Computed values

At the r2SCAN+rVV10//rev-vdW-DF2 level, *SiBrI2 → *SiBrI + *I on t-WSi2(112) (tetragonal phase, Si-terminated) (remark: not checked against measurements) shows a reaction energy relative to isolated adsorbed species, without coadsorbate interactions of -0.62 eV.
According to scalar-relativistic r2SCAN, a neutral Ne atom interacting with a neutral Sc atom in vacuum (lowest state found, referenced to the free atoms) (remark: not checked against measurements) has an interaction energy at a separation of 2.6 Å of 0.164 eV, an interaction energy at a separation of 2.8 Å of 0.109 eV, an interaction energy at a separation of 3 Å of 0.070 eV and an interaction energy at a separation of 3.25 Å of 0.038 eV.
At the HSE06 ΔSCF on r2SCAN geometries level, the V_{P}–H_{i} complex in ZB InP (charge 0, atom: In with 1 H at 2.01 Å and 3 P at 2.53 to 2.60 Å, 2.0 Å from the defect) (remark: such values missed their lab check, which had only other elements; one k-point can split like atoms by about 0.3 eV) shows an In 3d BE shift vs. pristine crystal of 0.35 eV.
At the PBE0-D3(BJ) level, the gas-phase reaction SnMe3(NiPr2) → SnHMe3 + iPrN=CMe2 (remark: not checked against measurements) shows a ΔH‡_298K for a single step of 226.0 kJ/mol and an entropy of activation at 298 K and 1 bar (one step) of -9 J/(mol K).
According to B3LYP-D4/C-PCM, the aqueous cleavage of the Ga-P bond of Ga(OH)2(H2O)-PH2 (a cluster model of GaP) by OH⁻ (3 further explicit waters, etchant at 1 mol/L, hydrolysis) (remark: this method missed its lab check; the metal has fewer neighbors than in many solids, so may react far more easily than its film; the metal may hold too few waters; ωB97M-V's barriers on metals are below measured ones) has a rise in G at 25 °C evaluated between the same two points as the ωB97M-V barrier of 104.7 kJ/mol.
At the LAK + Boltzmann transport with a constant relaxation time level, CaCu5-type LaCu5 in P6/mmm, no. 191 (r2SCAN-relaxed structure) (remark: the same calculation in r2SCAN missed its lab check on Hall coefficients for a constant mean free path; a component's sign depends on the scattering that is assumed; so anisotropic that a polycrystal's value can lie far from the mean) shows an ordinary Hall effect (OHE) coefficient in a weak a-axis magnetic field at 295 K (negative for electrons) of 0.459 ×10⁻¹⁰ m³/C, an ordinary part of the weak-field Hall coefficient at 295 K for H//c (R_H < 0 if electron-like) of -10.1 ×10⁻¹⁰ m³/C and a direction-averaged ordinary low-field Hall coefficient R_H at 295 K (negative for electrons) of -3.05 ×10⁻¹⁰ m³/C.
At the r²SCAN level, V2AlC in P63/mmc shows a mean Bader charge on vanadium of 1.00 e, a mean Bader charge on aluminum of -0.28 e and a mean Bader charge on carbon of -1.73 e.
At the r2SCAN+rVV10 level, one Cu atom on free-standing monolayer 1H-MoS2 with O in place of one S of the upper face (where it lands from above) (remark: this method missed its lab check) shows an atom height above the monolayer mid-plane of 2.61 angstrom.
At the transition-state theory on optB88-vdW//r2SCAN+rVV10 level, the reaction C3H9Si* + H2 → C3H10Si + H* at a full inhibitor layer of (dimethylamino)trimethylsilane (bound by SiMe3(NMe2) + H* → SiC3H9* + C2H7N; 2.7 per nm²) on native oxide of tungsten, modeled as amorphous WO3 with 4.1 OH per nm² (10 Pa gas pressure, 1.46 nm² cell) (remark: r2SCAN+rVV10 missed its lab check on layers' densities and losses; a higher saddle may lie on the way; one patch of a glass that a learned potential made; the loss may only thin the layer) shows a common logarithm of the net per-site reaction rate in s⁻¹ at 150 °C, competition from other reactions ignored of -23.8, a common logarithm of the net per-site reaction rate in s⁻¹ at 250 °C, competition from other reactions ignored of -18.7, a common logarithm of the net per-site reaction rate in s⁻¹ at 350 °C, competition from other reactions ignored of -15.2 and a common logarithm of the net per-site reaction rate in s⁻¹ at 450 °C, competition from other reactions ignored of -12.6.
At the r²SCAN level, interstitial Si in rutile MgF2 in P42/mnm (remark: the spin is unsure; a lower state may be missing) shows a Si local moment for q = +1 (PAW sphere) of 0.30 Bohr magnetons, a Si local moment for q = -1 (PAW sphere) of 0.27 Bohr magnetons and a Si local moment for q = -3 (PAW sphere) of 0.24 Bohr magnetons.
According to r²SCAN, an O atom (bonded to 2 In and 1 Ga; to 1 In and 2 Ga without the defect; 1.87 Å from the defect) at an O vacancy (charge +2; the missing O was bonded to 3 In and 1 Ga; nearest metals In at 2.2 Å, Ga at 2.2 Å, In at 2.4 Å, In at 2.9 Å and Zn at 3.5 Å) in non-crystalline InGaZnO4 (remark: such values missed their lab check; a learned potential made the glass) has a C_Q(¹⁷O) of 4.51 MHz and a η (EFG) of 0.18.
According to RPBE, the Σ41 (910)[001] symmetric tilt grain boundary in bcc W (remark: the same calculation in r2SCAN missed its lab check; may depend on the cell's size) has a grain boundary energy of 1.791 J m⁻².
According to GGA-PBEsol, wurtzite-type AlN substituted with beryllium on 6.25% of the cation sites and compensating nitrogen vacancies on 2.08% of the nitrogen sites (stress-free, Al45Be3N47 SQS supercell, one configuration) (remark: the same calculation in r2SCAN+rVV10 missed its lab check) has an electromechanical coupling coefficient k_t² of 8.2 %.
At the r²SCAN level, Cd on Co's site in B20 CoSi in P213 (remark: not checked against measurements) shows a relaxation volume ΔV_rel of 12.1 Å3, a slope of the defect formation energy versus biaxial strain in the (001) plane (tensile positive) of -230 meV/% and a dE_f/dε (uniaxial stress ∥ [100], tensile ε > 0) of -83 meV/%.
At the r²SCAN level, Mn at the Σ7 (21-30)[0001] symmetric tilt grain boundary in hcp Ru (substituting for Ru, 3.28 solute atoms per nm²) shows a shortest manganese-ruthenium distance of 2.69 angstrom, a Bader charge of the Mn solute of 0.83 e, a grain boundary expansion relative to the clean boundary, measured along the boundary normal of 0.07 angstrom and a magnetic moment of the Mn solute of 3.96 Bohr magnetons.
At the r2SCAN with HSE06 band edges level, Mn_{Ta} in B-Ta2O5 (remark: less sure for a partly filled d or f shell; the carriers may be the host's own; a charge may not be stable; the host's gap is unsure; this method missed its lab check) shows a (+/2+) level relative to the valence band maximum of 0.53 eV and a (+/2+) level's depth below the conduction band minimum of 4.21 eV.
At the PBE0-D3(BJ)//ωB97X-D3(BJ) level, the gas-phase electron-impact dissociative ionization TiBr + e⁻ → Br⁺ + Ti + 2e⁻ (remark: not checked against measurements; includes a large, rough spin-orbit shift; a ground state's spin is unsure) shows a thermodynamic threshold energy at 0 K of 15.83 eV.
At the HSE06 + Boltzmann transport with a constant mean free path level, YAu3 in Pmmn, no. 59 (relaxed using the r2SCAN functional, a the shortest axis and b the longest) (remark: the same calculation in r2SCAN missed its lab check; the mean Hall coefficient's sign depends on the scattering that is assumed) shows an ordinary Hall effect (OHE) coefficient in a weak a-axis magnetic field at 295 K (negative for electrons) of -0.366 ×10⁻¹⁰ m³/C, an ordinary Hall effect (OHE) coefficient in a weak b-axis magnetic field at 295 K (negative for electrons) of 0.497 ×10⁻¹⁰ m³/C, an ordinary part of the weak-field Hall coefficient at 295 K for H//c (R_H < 0 if electron-like) of 2.97 ×10⁻¹⁰ m³/C and a direction-averaged ordinary low-field Hall coefficient R_H at 295 K (negative for electrons) of 1.03 ×10⁻¹⁰ m³/C.
According to r2SCAN-D4/SMD//B3LYP-D4, the aqueous cleavage of the Si-N bond of Si(NHSiH3)2F-NHSiH3 (a cluster model of silicon nitride) by H2O2 (keeping its O-O bond) (plus 3 explicit H2O, etchant conc. 1 M, proceeding associatively) (remark: this method missed its lab check; the change with temperature is unreliable; ωB97M-V's Si-N barriers are far below those from measured etch rates) has a log10 of the pseudo-first-order Eyring rate constant per bond in s⁻¹ at 80 °C and 1 mol/L etchant of 3.4.
According to PBE0-D3(BJ), the gas-phase reaction InH2 → InH + H (remark: not checked against measurements) has a bond strength as the dissociation enthalpy at T = 298 K of 144.1 kJ/mol and an entropy change of the reaction at 298 K and 1 bar of 88 J/(mol K).
According to r2SCAN+rVV10, a single Ti adatom on TiN(111) with 1 ML of O occupying the sites of the next N layer (remark: this method missed its lab check on barriers; an idealized termination) has an adatom migration barrier for hopping in the most favourable direction of 1.150 eV.
According to r2SCAN on r2SCAN+rVV10 geometries, a Hf atom (in Cl3Hf; bonded to 3 Cl, and to 2 O of the surface) of the adsorbed product of the step HfCl4 → HfCl3* + Cl* on clean Cu2O(111) (surface coverage 0.81 nm⁻²) (remark: another termination may be more stable; the surface is metastable, as it has a lower form; the product may have lower forms) has a net Bader charge of the hafnium atom in the ground state of 2.44 e.
At the a mean-field microkinetic model on optB88-vdW//rev-vdW-DF2 (worse than guessing on published processes) level, the Ru(CO)5/SiH3N(CH3)2 thermal ALD process for RuSi on Ru/Si-terminated RuSi(110) (CsCl structure) (doses: 10 Pa for 2 s then 100 Pa for 10 s, with 5 s purges) (remark: this model missed its lab check; growth from the precursor alone may be false; the model has no sink for the precursor's carbon, so any that stays limits growth; saturation is unsure, as dense layers rebuild the surface; no growth of RuSi, with solid C favoured; that may be false, as this functional puts deposition too far uphill) shows a net Ru deposition per ALD cycle at 100 °C of 0.027 atoms/nm² and a net Si deposition per ALD cycle at 100 °C of 0.041 atoms/nm².
According to ωB97M-V/C-PCM//B3LYP-D4, the aqueous reaction of water with the SiGe model cluster GeH2(SiH3)-SiH3 that breaks the Ge–Si bond (+3 explicit H2O, pure H2O, direct, no adduct) (remark: this method missed its lab check; in ωB97M-V/SMD it lies below a neighboring minimum, so is no barrier from that side) has a Gibbs free energy change from the isolated reactants to the second transition state (involving 2 H transfers) at 25 °C of 194.6 kJ/mol.